Computed values

scalar-relativistic r²SCAN gives an isolated pair of neutral Ti and Cs atoms (lowest electronic state found, spin-unrestricted) a net number of unpaired electrons at 0.3 Å of 1, a net number of unpaired electrons at 0.35 Å of 3, a net number of unpaired electrons at 0.45 Å of 3, a net number of unpaired electrons at 0.5 Å of 3, a net number of unpaired electrons at 0.6 Å of 3 and a net number of unpaired electrons at 0.7 Å of 1.
scalar-relativistic PBE0 gives an isolated Cd⁰–W⁰ atom pair (lowest electronic state found, spin-unrestricted) (remark: unlike r2SCAN's) a net number of unpaired electrons at 1.1 Å of 2.
scalar-relativistic r²SCAN predicts that an isolated P⁰–Te⁰ atom pair (lowest electronic state found, spin-unrestricted) (remark: spin-contaminated, so the true ground state's may differ) has a net number of unpaired electrons at 0.4 Å of 1.
scalar-relativistic Hartree-Fock gives an isolated pair of neutral Ag and Au atoms (lowest electronic state found, spin-unrestricted) (remark: unlike r2SCAN's) a net number of unpaired electrons at 1.2 Å of 4 and a net number of unpaired electrons at 1.3 Å of 2.
scalar-relativistic MP2 gives an isolated pair of neutral Mo and Ir atoms (lowest electronic state found, spin-unrestricted) (remark: unlike r2SCAN's) a net number of unpaired electrons at 0.45 Å of 5, a net number of unpaired electrons at 1.8 Å of 1 and a net number of unpaired electrons at 2 Å of 1.
scalar-relativistic MP2 gives an isolated S⁰–Hg⁰ atom pair (lowest electronic state found, spin-unrestricted) (remark: unlike r2SCAN's) a net number of unpaired electrons at 2.4 Å of 0.00.
scalar-relativistic Hartree-Fock gives an isolated pair of neutral Ca and Au atoms (lowest electronic state found, spin-unrestricted) (remark: unlike r2SCAN's) a net number of unpaired electrons at 0.45 Å of 3.
scalar-relativistic Hartree-Fock gives an isolated Co⁰–Re⁰ atom pair (lowest electronic state found, spin-unrestricted) (remark: unlike r2SCAN's) a net number of unpaired electrons at 1.2 Å of 0.00, a net number of unpaired electrons at 1.5 Å of 2, a net number of unpaired electrons at 1.6 Å of 6 and a net number of unpaired electrons at 2 Å of 8.
scalar-relativistic r²SCAN gives an isolated Li⁰–Au⁰ atom pair (lowest electronic state found, spin-unrestricted) a net number of unpaired electrons at 0.9 Å of 0.00, a net number of unpaired electrons at 1 Å of 0.00, a net number of unpaired electrons at 1.1 Å of 0.00, a net number of unpaired electrons at 1.2 Å of 0.00, a net number of unpaired electrons at 1.3 Å of 0.00 and a net number of unpaired electrons at 1.4 Å of 0.00.
scalar-relativistic Hartree-Fock predicts that an isolated La⁰–Lu⁰ atom pair (lowest electronic state found, spin-unrestricted) (remark: unlike r2SCAN's) has a net number of unpaired electrons at 0.45 Å of 2, a net number of unpaired electrons at 0.6 Å of 2, a net number of unpaired electrons at 0.7 Å of 2, a net number of unpaired electrons at 0.8 Å of 4, a net number of unpaired electrons at 1.2 Å of 4 and a net number of unpaired electrons at 2 Å of 4.
scalar-relativistic r²SCAN predicts that an isolated pair of neutral Cd and Hf atoms (lowest electronic state found, spin-unrestricted) has a net number of unpaired electrons at 0.9 Å of 4, a net number of unpaired electrons at 1 Å of 4, a net number of unpaired electrons at 1.1 Å of 4, a net number of unpaired electrons at 1.2 Å of 4, a net number of unpaired electrons at 1.3 Å of 4 and a net number of unpaired electrons at 1.4 Å of 4.
scalar-relativistic r²SCAN gives an isolated Ag⁰–In⁰ atom pair (lowest electronic state found, spin-unrestricted) a net number of unpaired electrons at 0.35 Å of 4, a net number of unpaired electrons at 0.4 Å of 2, a net number of unpaired electrons at 0.45 Å of 0.00, a net number of unpaired electrons at 0.5 Å of 6, a net number of unpaired electrons at 0.7 Å of 2 and a net number of unpaired electrons at 0.8 Å of 2.
scalar-relativistic ωB97M-V predicts that an isolated Ar⁰–Sr⁰ atom pair (lowest electronic state found, spin-unrestricted) (remark: unlike r2SCAN's) has a net number of unpaired electrons at 1.1 Å of 2.
scalar-relativistic r²SCAN predicts that an isolated Be⁰–Rh⁰ atom pair (lowest electronic state found, spin-unrestricted) has a net number of unpaired electrons at 0.125 Å of 1, a net number of unpaired electrons at 0.15 Å of 1, a net number of unpaired electrons at 0.2 Å of 1, a net number of unpaired electrons at 0.25 Å of 1, a net number of unpaired electrons at 0.3 Å of 1 and a net number of unpaired electrons at 0.35 Å of 1.
scalar-relativistic r²SCAN gives an isolated pair of neutral Zn and Ba atoms (lowest electronic state found, spin-unrestricted) a net number of unpaired electrons at 2.8 Å of 2, a net number of unpaired electrons at 3 Å of 2 and a net number of unpaired electrons at 3.25 Å of 2.
scalar-relativistic CCSD(T) predicts that an isolated pair of neutral B and Cs atoms (lowest electronic state found, spin-unrestricted) (remark: unlike r2SCAN's) has a net number of unpaired electrons at 0.6 Å of 0.00.